At the SevenNet-0 (machine-learned potential) level, the S_P defect in AlAsInP in P3m1, trigonal (1 in 9) shows a substitution energy of -0.38 eV.
At the r²SCAN+D3(BJ) level, the Bi_Te defect (3-fold site) in rhombohedral Sb2Te3 (1 in 21) shows a substitution energy of 0.50 eV.
At the GGA-PBEsol level, the Ga_Si defect in Ge3O8Si in C2/m, monoclinic (1 in 4) shows a substitution energy of 4.23 eV.
At the MACE-MPA-0+D3(BJ) (machine-learned potential) level, the Al_Si defect (site 2 of 2) in α-N4Si3 in P31c, trigonal (1 in 12) shows a substitution energy of 0.81 eV.
According to GGA-PBEsol, the Ge_Ga defect (site 2 of 5) in indium gallium arsenide InGa5As6 in P3m1, trigonal (1 in 20) (remark: doubtful) has a substitution energy of 1.01 eV.
According to r2SCAN meta-GGA, Ge substituting for Sb in AlSb in F-43m (1 in 16) has a substitution energy of 0.98 eV.
According to PET-OMat-S (machine-learned potential), the Al_Ni defect in potassium nickel selenide KNi2Se2 in I4/mmm, tetragonal (1 in 10) has a substitution energy of -1.05 eV.
At the r2SCAN meta-GGA level, the Pb_Ag defect in anti-CdI2-type Ag2O (1 in 18) (remark: doubtful) shows a substitution energy of -2.14 eV.